{"formula": "RbCuBr3", "sg": "I4/mmm", "xc": "r2SCAN+U+rVV10", "Rb 4p electron count per atom (filled states)": 6.0, "Rb 4p-band center vs. E_F (occupied states) [eV]": -9.77, "Cu 3d electron count per atom (filled states)": 9.6, "Cu 3d-band center vs. E_F (occupied states) [eV]": -3.19, "Br 4p electron count per atom (filled states)": 5.5, "Br 4p-band center vs. E_F (occupied states) [eV]": -2.12}
{"formula": "tetragonal ScZrV2Sb2", "sg": "I4mm", "xc": "r²SCAN", "Sb 5s electron count per atom (filled states)": 1.5, "Sb 5s-band center vs. E_F (occupied states) [eV]": -10.58, "Sb 5p electron count per atom (filled states)": 3.8, "Sb 5p-band center vs. E_F (occupied states) [eV]": -3.93}
{"formula": "tetragonal CaMoO4", "sg": "I4_1/amd", "xc": "r²SCAN", "Mo 4d electron count per atom (filled states)": 3.4, "mean energy of the filled molybdenum 4d states measured from the valence band edge [eV]": -3.38, "O 2p electron count per atom (filled states)": 4.9, "mean energy of the filled oxygen 2p states measured from the valence band edge [eV]": -1.62}
{"formula": "BaRh3Ge2", "sg": "Imma", "xc": "r²SCAN", "Ba 5p electron count per atom (filled states)": 5.9, "Ba 5p-band center vs. E_F (occupied states) [eV]": -13.13, "Rh 4d electron count per atom (filled states)": 8.5, "Rh 4d-band center vs. E_F (occupied states) [eV]": -2.34, "Ge 4s electron count per atom (filled states)": 1.4, "Ge 4s-band center vs. E_F (occupied states) [eV]": -9.29}
{"formula": "rhombohedral CaBi2TiO6", "sg": "R3", "xc": "r²SCAN", "Bi 6s electron count per atom (filled states)": 1.7, "mean energy of the filled bismuth 6s states measured from the valence band edge [eV]": -8.28, "Bi 6p electron count per atom (filled states)": 1.4, "mean energy of the filled bismuth 6p states measured from the valence band edge [eV]": -3.55, "Ti 3d electron count per atom (filled states)": 2.0, "mean energy of the filled titanium 3d states measured from the valence band edge [eV]": -3.06}
{"formula": "triclinic MnFeTi2O6", "sg": "P1", "xc": "r2SCAN+U", "Mn 3d electron count per atom (filled states)": 5.1, "mean energy of the filled manganese 3d states measured from the valence band edge [eV]": -2.75, "Fe 3d electron count per atom (filled states)": 6.1, "mean energy of the filled iron 3d states measured from the valence band edge [eV]": -3.42, "Ti 3d electron count per atom (filled states)": 1.9, "mean energy of the filled titanium 3d states measured from the valence band edge [eV]": -4.56}
{"formula": "tetragonal TiCoAl2", "sg": "P4/mmm", "xc": "r²SCAN", "Ti 3d electron count per atom (filled states)": 3.0, "Ti 3d-band center vs. E_F (occupied states) [eV]": -1.40, "Co 3d electron count per atom (filled states)": 8.1, "Co 3d-band center vs. E_F (occupied states) [eV]": -1.98, "Al 3p electron count per atom (filled states)": 2.4, "Al 3p-band center vs. E_F (occupied states) [eV]": -3.65}
{"formula": "Li2CuPtO4", "sg": "P2/m", "xc": "r2SCAN+U", "Cu 3d electron count per atom (filled states)": 9.2, "mean energy of the filled copper 3d states measured from the valence band edge [eV]": -3.75, "Pt 5d electron count per atom (filled states)": 7.7, "mean energy of the filled platinum 5d states measured from the valence band edge [eV]": -4.09, "O 2p electron count per atom (filled states)": 5.1, "mean energy of the filled oxygen 2p states measured from the valence band edge [eV]": -3.81}
{"formula": "monoclinic BaUTiO6", "sg": "P2_1/c", "xc": "r²SCAN", "Ti 3d electron count per atom (filled states)": 2.1, "mean energy of the filled titanium 3d states measured from the valence band edge [eV]": -2.50, "O 2p electron count per atom (filled states)": 4.7, "mean energy of the filled oxygen 2p states measured from the valence band edge [eV]": -2.14}
{"formula": "cubic KEuHgBi", "sg": "F-43m", "xc": "r2SCAN+rVV10", "K 3p electron count per atom (filled states)": 6.0, "mean energy of the filled potassium 3p states measured from the valence band edge [eV]": -14.87, "Eu 5d electron count per atom (filled states)": 1.5, "Eu 4f electron count per atom (filled states)": 6.9, "mean energy of the filled europium 4f states measured from the valence band edge [eV]": -0.27, "Hg 5d electron count per atom (filled states)": 9.9}
{"formula": "hexagonal RbSr(CO3)F", "sg": "P-6m2", "xc": "r²SCAN", "Rb 4p electron count per atom (filled states)": 6.0, "mean energy of the filled rubidium 4p states measured from the valence band edge [eV]": -9.16, "C 2p electron count per atom (filled states)": 1.4, "mean energy of the filled carbon 2p states measured from the valence band edge [eV]": -5.55, "O 2p electron count per atom (filled states)": 4.9, "mean energy of the filled oxygen 2p states measured from the valence band edge [eV]": -2.76}
{"formula": "tetragonal Mg4TeSe2S", "sg": "P-4m2", "xc": "r2SCAN+rVV10", "Te 5s electron count per atom (filled states)": 1.8, "mean energy of the filled tellurium 5s states measured from the valence band edge [eV]": -10.01, "Te 5p electron count per atom (filled states)": 5.4, "mean energy of the filled tellurium 5p states measured from the valence band edge [eV]": -1.47, "Se 4p electron count per atom (filled states)": 5.4, "mean energy of the filled selenium 4p states measured from the valence band edge [eV]": -2.14}
{"formula": "rhombohedral La4InGa2", "sg": "R-3m", "xc": "r²SCAN", "In 5p electron count per atom (filled states)": 1.8, "In 5p-band center vs. E_F (occupied states) [eV]": -1.63, "Ga 4s electron count per atom (filled states)": 1.2, "Ga 4s-band center vs. E_F (occupied states) [eV]": -5.81, "Ga 4p electron count per atom (filled states)": 2.1, "Ga 4p-band center vs. E_F (occupied states) [eV]": -1.31}
{"formula": "monoclinic CsK2OsBr8", "sg": "P2/m", "xc": "r2SCAN+rVV10", "Br 4p electron count per atom (filled states)": 5.4, "Br 4p-band center vs. E_F (occupied states) [eV]": -2.62}
{"formula": "Ti4Mo2Ge3C3", "sg": "C2/c", "xc": "r²SCAN", "Ge 4p electron count per atom (filled states)": 2.8, "Ge 4p-band center vs. E_F (occupied states) [eV]": -3.48, "C 2p electron count per atom (filled states)": 3.3, "C 2p-band center vs. E_F (occupied states) [eV]": -4.42}
{"formula": "hexagonal Zr2Fe3Rh", "sg": "P6_3/mmc", "xc": "r²SCAN", "Zr 4d electron count per atom (filled states)": 3.1, "Zr 4d-band center vs. E_F (occupied states) [eV]": -2.22, "Fe 3d electron count per atom (filled states)": 6.7, "Fe 3d-band center vs. E_F (occupied states) [eV]": -2.61, "Rh 4d electron count per atom (filled states)": 8.3, "Rh 4d-band center vs. E_F (occupied states) [eV]": -3.23}